{"formula": "CoPt(001) (P4/mmm)/GeAsSe(001) (Pnna)", "xc": "r2SCAN+rVV10", "remark": "this method failed a lab check: work of separation", "separation work [J/m²]": 2.14}
{"formula": "CdSe(112̄0) (P6₃mc)/MoO₃(100) (Pnma)", "xc": "r2SCAN+rVV10", "separation work [J/m²]": 0.20, "shortest nearest-neighbor distance across the interface [Å]": 2.70, "interface dipole Δ [eV]": -0.59}
{"formula": "AlAs(110) (F4̄3m)/ScAl₃N₄(010) (Cm) [wurtzite (11-20)]", "xc": "r2SCAN+rVV10", "separation work [J/m²]": 1.34, "shortest nearest-neighbor distance across the interface [Å]": 1.86, "interface dipole Δ [eV]": 1.40}
{"formula": "interface between Na(110) and ε-TaN-type TaN(112̄0)", "xc": "r2SCAN+rVV10", "ideal work of separation (W_sep) [J/m²]": 1.17, "Wad (capped at 2γ_metal) [J/m²]": 0.53, "contact angle θ [deg]": 0, "interfacial separation [Å]": 2.23}
{"formula": "PtSb(101̄1) (P6₃/mmc)/CoF₂(110) (P4₂/mnm)", "xc": "r2SCAN+rVV10", "remark": "this method failed a lab check: work of separation", "separation work [J/m²]": 0.80}
{"formula": "P4/mmm TiAl(110) on Fm-3m TiN(100)", "xc": "r2SCAN+rVV10", "separation work [J/m²]": 2.02, "shortest nearest-neighbor distance across the interface [Å]": 2.09, "work function difference (TiAl minus TiN) [eV]": 1.38}
{"formula": "TaNi₂(112) (I4/mmm)/LaBO₃(101) (Pnma)", "xc": "r2SCAN+rVV10", "remark": "this method failed a lab check: work of separation", "separation work [J/m²]": 1.57}
{"formula": "K₃OI(110) (Pm3̄m)/OsP₂(010) (Pnnm)", "xc": "r2SCAN+rVV10", "separation work [J/m²]": 0.57, "shortest nearest-neighbor distance across the interface [Å]": 3.37, "interface dipole Δ [eV]": -3.36}
{"formula": "CdS(110) (F4̄3m)/LaCuOSe(102) (P4/nmm)", "xc": "r2SCAN+rVV10", "separation work [J/m²]": 0.81, "shortest nearest-neighbor distance across the interface [Å]": 2.26, "interface dipole Δ [eV]": 0.97}
{"formula": "InTaO₄(010) (P2/c)/HfO₂(100) (Pca2₁)", "xc": "r2SCAN+rVV10", "separation work [J/m²]": 2.67, "shortest nearest-neighbor distance across the interface [Å]": 2.14, "interface dipole Δ [eV]": -0.81}
{"formula": "interface between TiN(001) and ZnWO₄(010)", "xc": "r2SCAN+rVV10", "remark": "this method failed its lab check", "ideal work of separation (W_sep) [J/m²]": 0.81, "Wad (capped at 2γ_metal) [J/m²]": 0.81, "contact angle θ [deg]": 123}
{"formula": "ZnGeAs₂(110) (I4̄2d)/AgInS₂(110) (I4̄2d)", "xc": "r2SCAN+rVV10", "separation work [J/m²]": 1.39, "distance between the closest film and substrate atoms [Å]": 2.30, "interface dipole Δ [eV]": -0.20}
{"formula": "Cmcm Hf3AlN(001) on P4/nmm NdOCl(001)", "xc": "r2SCAN+rVV10", "remark": "this method failed a lab check: work of separation", "separation work [J/m²]": 0.63}
{"formula": "P6/mmm VB2(10-11) on P63/mmc AlTi4N3(0001)", "xc": "r2SCAN+rVV10", "separation work [J/m²]": 4.85, "shortest nearest-neighbor distance across the interface [Å]": 2.14, "work function difference (VB₂ minus AlTi₄N₃) [eV]": -0.16}
{"formula": "interface between Fe(110) and Zr-terminated ZrB₂(0001)", "xc": "r2SCAN+rVV10", "ideal work of separation (W_sep) [J/m²]": 4.63, "Wad (capped at 2γ_metal) [J/m²]": 4.63, "contact angle θ [deg]": 51, "interfacial separation [Å]": 2.44}
{"formula": "ZrO₂(110) (Fm3̄m)/GaAs(110) (F4̄3m)", "xc": "r2SCAN+rVV10", "separation work [J/m²]": 0.71, "shortest nearest-neighbor distance across the interface [Å]": 1.84, "interface dipole Δ [eV]": -0.50}
{"formula": "Ge₄As₂Te₇(0001) (R3̄m)/V₂O₅(001) (P2₁/m)", "xc": "r2SCAN+rVV10", "separation work [J/m²]": 0.41, "shortest nearest-neighbor distance across the interface [Å]": 2.90, "interface dipole Δ [eV]": -2.66}
{"formula": "CuBSe₂(101) (I4̄2d)/BaTiO₃(112̄0) (R3m)", "xc": "r2SCAN+rVV10", "separation work [J/m²]": 0.95, "shortest nearest-neighbor distance across the interface [Å]": 1.34, "interface dipole Δ [eV]": 1.92}
{"formula": "P63/m Si3N4(10-10) on Fm-3m MgO(100)", "xc": "r2SCAN+rVV10", "separation work [J/m²]": 2.10, "shortest nearest-neighbor distance across the interface [Å]": 1.69, "interface dipole Δ [eV]": 3.91}
{"formula": "Cu₃Al(100) (Pmmn)/TiSb₂(101) (I4/mcm)", "xc": "r2SCAN+rVV10", "separation work [J/m²]": 1.90, "shortest nearest-neighbor distance across the interface [Å]": 2.44, "work function difference (Cu₃Al minus TiSb₂) [eV]": 0.64}
{"formula": "interface between Cr(110) and polar orthorhombic hafnia-type ZrO₂(210)", "xc": "r2SCAN+rVV10", "remark": "this method failed a lab check: a work of adhesion's change between two substrates", "ideal work of separation (W_sep) [J/m²]": 1.58, "Wad (capped at 2γ_metal) [J/m²]": 1.58, "contact angle θ [deg]": 120}
{"formula": "Pm-3m HoRh(111) on R-3m B6O(0001)", "xc": "r2SCAN+rVV10", "remark": "this method failed a lab check: work of separation", "separation work [J/m²]": 3.95}
{"formula": "SnO₂(110) (P4₂/mnm)/InGaO₃(101̄2) (P6₃/mmc)", "xc": "r2SCAN+rVV10", "separation work [J/m²]": 2.36, "shortest nearest-neighbor distance across the interface [Å]": 1.99, "interface dipole Δ [eV]": -0.66}
{"formula": "interface between Cr(110) and Pd₂Si(101̄1)", "xc": "r2SCAN+rVV10", "ideal work of separation (W_sep) [J/m²]": 3.29, "Wad (capped at 2γ_metal) [J/m²]": 3.29, "contact angle θ [deg]": 87, "interfacial separation [Å]": 2.01}